Formula, Space group, Case, Theory, Remark, Result
Ta2C, P-3m1, "Li migration by the vacancy mechanism, on Ta's site, paired with a vacancy of Ta", r2SCAN, not checked against measurements; activation energies built on it missed their lab check, "Em in the (001) plane 3.69 eV; upper bound on the 3D migration barrier 6.13 eV; highest saddle-point energy for solute jumps, relative to the most stable solute–vacancy pair 2.44 eV"
OsAl intermetallic, Pm-3m, "Ca diffusion via vacancies, substitutional on the Os site, paired with V_Os", PBEsol on r²SCAN geometries, not checked against measurements; an upper bound; activation energies built on it missed their lab check, "migration energy for three-dimensional diffusion 2.96 eV; highest saddle-point energy for solute jumps, relative to the most stable solute–vacancy pair 0.73 eV"
tungsten carbide (W2C), P-31m, "Sb diffusion via vacancies, substitutional on the W site, paired with V_W", r2SCAN, not checked against measurements; activation energies built on it missed their lab check, "Em in the (001) plane 3.81 eV; upper bound on the 3D migration barrier 4.04 eV; highest saddle-point energy for solute jumps, relative to the most stable solute–vacancy pair 3.81 eV"
Ti3SiC2, P6_3/mmc, Fe_i diffusion, PBEsol on r²SCAN geometries, not checked against measurements, Em in the (001) plane 0.58 eV; upper bound on the 3D migration barrier 5.65 eV; highest saddle-point energy along the Fe diffusion path relative to bulk Fe 1.47 eV
Si2N2O, Cmc2_1, "C_i diffusion, path: the lowest for long-range travel, charge 0", r2SCAN, not checked against measurements, diffusion barrier 3.49 eV
titanium nitride (Ti2N), P4_2/mnm, "Y diffusion via vacancies, substitutional on the Ti site, paired with V_Ti", PBEsol on r²SCAN geometries, not checked against measurements; activation energies built on it missed their lab check, "energy barrier for migration parallel to [001] 2.42 eV; upper bound on the 3D migration barrier 2.56 eV; highest saddle-point energy for solute jumps, relative to the most stable solute–vacancy pair 0.97 eV"
"Σ3 (112)[1-10] symmetric tilt grain-boundary diffusion of the substitutional Cu–vacancy pair, vacancy on Al sites, in CsCl-type IrAl", -, -, r2SCAN, not checked against measurements, "migration activation energy Ea,m parallel to [1-10] 2.55 eV; migration activation energy Ea,m parallel to [11-1] 3.30 eV; lowest-direction migration energy relative to bulk -0.07 eV; migration barrier in the easiest direction minus the bulk's, plus the segregation energy 0.46 eV"
titanium aluminum nitride (Ti2AlN), P6_3/mmc, Sb_i diffusion, RPBE on r²SCAN geometries, not checked against measurements, Em in the (001) plane 1.31 eV; upper bound on the 3D migration barrier 8.61 eV; highest saddle-point energy along the Sb diffusion path relative to bulk Sb 3.59 eV; true interstitial energy above the ground-state configuration on a host lattice site 1.27 eV; direct interstitial hopping barrier (no intermediate substitutional configuration) 10.50 eV
Ta5N6, P63/mcm, In migration by the interstitial mechanism, r2SCAN, "not checked against measurements; the ideal crystal is unstable in this method; a lower path may be missing; may be a little too low, as the path may rely on the cell's periodic images", migration energy for three-dimensional diffusion 6.37 eV; highest saddle-point energy along the In diffusion path relative to bulk In 11.00 eV; direct interstitial hopping barrier (no intermediate substitutional configuration) 14.39 eV
titanium silicide (TiSi2), Cmcm, "Ge_i diffusion, b > c > a", optB86b-vdW on r²SCAN geometries, not checked against measurements, energy barrier for migration parallel to [001] 1.35 eV; Em in the (010) plane 1.71 eV; migration energy for three-dimensional diffusion 1.78 eV; highest saddle-point energy along the Ge diffusion path relative to bulk Ge 5.93 eV; true interstitial energy above the ground-state configuration on a host lattice site 1.19 eV; direct interstitial hopping barrier (no intermediate substitutional configuration) 0.78 eV
titanium aluminum carbide (Ti2AlC), P6_3/mmc, "Be diffusion via vacancies, substitutional on the Al site, paired with V_Al", RPBE on r²SCAN geometries, not checked against measurements; activation energies built on it missed their lab check, "Em in the (001) plane 0.83 eV; highest saddle-point energy for solute jumps, relative to the most stable solute–vacancy pair 0.57 eV"
diffusion of the pair of substitutional W and a vacancy on Ni sites along the (011) twin boundary in MnP-type NiSi, -, -, PBEsol, not checked against measurements, "migration activation energy Ea,m parallel to [100] 2.39 eV; migration activation energy Ea,m parallel to [01-1] 2.39 eV; lowest-direction migration energy relative to bulk 0.36 eV; migration barrier in the easiest direction minus the bulk's, plus the segregation energy -0.16 eV"
niobium boride (NbB2), P6/mmm, Pd_i diffusion, optB86b-vdW on r²SCAN geometries, not checked against measurements, Em in the (001) plane 3.57 eV; upper bound on the 3D migration barrier 3.64 eV; highest saddle-point energy along the Pd diffusion path relative to bulk Pd 10.29 eV; true interstitial energy above the ground-state configuration on a host lattice site 3.44 eV; direct interstitial hopping barrier (no intermediate substitutional configuration) 0.14 eV
Ta4N3, I4/mmm, "Pd migration by the interstitial mechanism, vacancy-ordered rock-salt structure", r2SCAN, not checked against measurements; the ideal crystal is unstable in this method, Em in the (001) plane 4.13 eV; upper bound on the 3D migration barrier 4.53 eV; highest saddle-point energy along the Pd diffusion path relative to bulk Pd 8.96 eV
hafnium carbide (HfC), Fm-3m, Sn_i diffusion, r2SCAN, not checked against measurements, migration energy for three-dimensional diffusion 3.45 eV; highest saddle-point energy along the Sn diffusion path relative to bulk Sn 13.64 eV; true interstitial energy above the ground-state configuration on a host lattice site 1.72 eV; direct interstitial hopping barrier (no intermediate substitutional configuration) 1.73 eV
zirconium nitride (ZrN), Fm-3m, "Rh diffusion via vacancies, substitutional on the Zr site, paired with V_Zr", PBEsol on r²SCAN geometries, not checked against measurements; activation energies built on it missed their lab check, "migration energy for three-dimensional diffusion 2.62 eV; highest saddle-point energy for solute jumps, relative to the most stable solute–vacancy pair 2.62 eV"